{"formula": "SnGeBi4Se8", "sg": "R3m", "xc": "GGA-PBEsol", "strong-absorption onset (α = 10 μm⁻¹) [eV]": 0.898, "spectral reflectance at 589 nm [%]": 44.07, "589 nm refractive index": 4.082, "k at 589 nm": 1.835, "193 nm refractive index": 0.877, "k at 193 nm": 1.815}
{"formula": "SnAgRhZr", "sg": "F-43m, No. 216", "xc": "MACE-MPA-0 (machine-learned potential)", "elastic stiffness constant C11 [GPa]": 131.0, "elastic stiffness constant C12 [GPa]": 137.7, "elastic stiffness constant C44 [GPa]": 62.50}